Simulation summary

DFT-r2SCAN gives Heusler Co<sub>2</sub>FeSn (Fm-3m, cubic) an enthalpy of formation of -0.05 eV atom⁻¹. rev-vdW-DF2 predicts that Ta<sub>5</sub>Se<sub>2</sub> (I4/mmm, tetragonal) has an enthalpy of formation of -0.39 eV atom⁻¹. DFT-HSE06 gives GeSeS (I2<sub>1</sub>2<sub>1</sub>2<sub>1</sub>, orthorhombic) an enthalpy of formation of -0.34 eV atom⁻¹. DFT-r2SCAN gives SrCu<sub>2</sub>SiSe<sub>4</sub> (I222, orthorhombic) an enthalpy of formation of -0.84 eV atom⁻¹. DFT-HSE06 gives Cu<sub>2</sub>ZnBr<sub>4</sub> (P-42m, tetragonal) an enthalpy of formation of -0.75 eV atom⁻¹. DFT-PBEsol predicts that Li<sub>2</sub>PdIn (F-43m, cubic) has an enthalpy of formation of -0.49 eV atom⁻¹. r2SCAN+rVV10 gives Sc2ZrN3 (Immm) an enthalpy of formation of -2.22 eV atom⁻¹. DFT-PBEsol predicts that TaCoGe (Pnma) has an enthalpy of formation of -0.50 eV atom⁻¹. r2SCAN+rVV10 gives Ag<sub>3</sub>Pb<sub>2</sub>Cl<sub>7</sub> (Cmc2<sub>1</sub>, orthorhombic) an enthalpy of formation of -1.02 eV atom⁻¹. DFT-r2SCAN gives PbSc<sub>3</sub>N<sub>2</sub> (P6<sub>3</sub>/mmc, hexagonal) an enthalpy of formation of -1.63 eV atom⁻¹. r2SCAN+rVV10 predicts that Rb2NiP2 (Cmcm) has an enthalpy of formation of -0.56 eV atom⁻¹. r2SCAN+U predicts that CuVO(SeO<sub>3</sub>)<sub>2</sub> (P2<sub>1</sub>/c, monoclinic) has an enthalpy of formation of -1.31 eV atom⁻¹.